aqueous cleavage of the Si-C bond of Si(OH)2-CH2 in the ring Si(OH)2CH2(SiH2CH2)2 (a cluster model of SiC or SiCO) by HF, 3 additional explicit H₂O, etchant at 1 mol L⁻¹, associative reaction path by ωB97M-V/SMD//B3LYP-D4 (remark: this method missed its lab check; a lower path may exist) → Gibbs free energy barrier at 25 °C (largest rise from the reactants or any preceding minimum) 169.9 kJ/mol, log10(k_Eyring/s⁻¹) per bond at 25 °C with 1 mol/L etchant -17.0, log k2 (Eyring, per bond, k2 in M⁻¹ s⁻¹, 25 °C, infinite dilution) -17.0
P-doped silica glass (PSG, atomic P/Si = 1/8, Si₃₂P₄O₇₄ supercell), reaction P-O + CH3OH → P-OCH3 + H-O of one molecule with one P-O bond, scission of a representative 1.58 Å bond, with 4 O around the attacked phosphorus and 2 P subtending 132° at the leaving oxygen by r2SCAN+rVV10 (remark: the glass is a bond-switching model; other bonds change too; the highest of 2 saddles; the H passes by way of another atom; rough, as the saddle's unstable mode wasn't resolved) → zero-point energy correction to the transition-state energy relative to the free gas and the empty glass 0.08 eV
supported Nb_4 cluster on θ-TaN(0001) terminated by a complete NH layer at the next N positions, lowest-energy geometry found, no chemical reaction with the support by r2SCAN+rVV10 (remark: this method missed its lab check; a larger cell may hold a lower, longer shape; rests on an intact structure that is metastable against reacting with the surface; the program warned about an electronic state; the slab's magnetism may be an artefact; an idealized termination) → energy gain per atom on clustering of isolated adatoms (positive if clustering is favorable) -0.22 eV, binding energy of one atom to the rest of the adsorbed cluster, relative to an isolated adatom (positive if bound) 0.68 eV, formation energy per atom with respect to bulk metal 1.85 eV, cluster binding energy per atom with respect to atoms in vacuum (> 0 if bound) 4.91 eV, energy required to break up into separate 2- and 2-atom clusters on the surface 0.28 eV
cuprite (copper(I) oxide), Mg atom occupying a Cu lattice site (MgCu), spin state with total moment 1 μB for defect charge 0 and 0 μB for defect charge -1, metastable form of the defect at charge 0 by DD-r2SCAN → acceptor level (−/0) above Ev 1.71 eV, acceptor level (−/0) below Ec 0.44 eV
orthorhombic rhodium silicide in Pnma, Zn atom occupying a Rh lattice site (ZnRh) by r²SCAN → q_Bader(Zn) 0.34 e, μ(Zn) 0 μB, trace of the relaxation volume tensor 2.6 Å3, d_min(Zn-Si) 2.46 angstrom, d_min(Zn-Rh) 2.73 angstrom
CN adsorbed on Si-terminated HfSi(210) (axes b < c < a) by r2SCAN+rVV10//rev-vdW-DF2 (remark: the same calculation in rev-vdW-DF2 missed its lab check) → formation energy relative to CH₄(g), NH₃(g) and H₂(g) 2.16 eV
magnesium oxide, complex formed by H at an interstitial site and a N atom occupying an O lattice site (Hᵢ–N_O), charge +1, Cs but nearly C3v symmetry, atom: the defect's N, with 1 H and 6 Mg as neighbours by r²SCAN → maximum eigenvalue of the atom's 3×3 on-site Hessian block (all other atoms frozen) 46.3 eV/Å², middle eigenvalue of the on-site force-constant matrix with all other atoms held fixed 9.82 eV/Å², smallest eigenvalue of the on-site force-constant matrix with all other atoms held fixed 8.12 eV/Å²
transition state of the gas-phase protolysis Ir(acac)(CO)2 + HBr → IrBr(CO)2 + Hacac, singlet path; Hacac: acetylacetone (enol), acac: acetylacetonate by ωB97X-D3(BJ) → length of the Ir-O bond being cleaved 2.08 angstrom, MBO(Ir–O) for the breaking bond 0.64, length of the H-Br bond being cleaved 1.79 angstrom, MBO(H–Br) for the breaking bond 0.44, Ir-Br distance (forming bond) 2.93 angstrom, MBO of the forming Ir–Br bond 0.30